Formula & Space group & Functional & Magnetization M [μ_B/atom] \\
\hline
La2MnTiO6 & P2_1/c, #14 & r²SCAN+U & 0.00 \\